First-principles data

r²SCAN gives Ti2ReB2 (space group P4/mbm) an ε″ (interband, 0.5 eV) of 41, an ε″ (interband, 0.75 eV) of 29, an ε″ (interband, 1 eV) of 24, an ε″ (interband, 1.25 eV) of 28, an ε″ (interband, 1.5 eV) of 25 and an ε″ (interband, 2 eV) of 20.
r²SCAN gives LiYPt2Ga2 (space group P-3m1) an ε″ (interband, 0.5 eV) of 60, an ε″ (interband, 0.75 eV) of 42, an ε″ (interband, 1 eV) of 30, an ε″ (interband, 1.25 eV) of 15, an ε″ (interband, 1.5 eV) of 12 and an ε″ (interband, 2 eV) of 14.
r²SCAN predicts that Y2Pd3Si2 (space group C2/m) has an ε″ (interband, 3 eV) of 12 and an ε″ (interband, 5 eV) of 6.8.
r²SCAN predicts that In5Ga2 (space group P-1) has an ε″ (interband, 0.5 eV) of 168, an ε″ (interband, 0.75 eV) of 99, an ε″ (interband, 1 eV) of 75, an ε″ (interband, 1.25 eV) of 58, an ε″ (interband, 1.5 eV) of 40 and an ε″ (interband, 2 eV) of 20.